DFT results

compound; symmetry; theory; volume [Å³/atom]
SrS3; Aea2; r2SCAN; 25.2
NaLuO2; R-3m; r2SCAN+rVV10; 12.9